Simulation summary

With GGA-PBEsol, we obtain for BaSrFeBiO6 (F-43m) (remark: not the ground state) an a-axis lattice constant of 8.179 angstrom, a theoretical density of 7.112 g cm⁻³, a mean nearest-neighbor separation of 2.108 angstrom, a shortest Sr–neighbor distance in the first coordination shell of 2.897 angstrom and a largest Sr–ligand distance in the first coordination shell of 2.897 angstrom.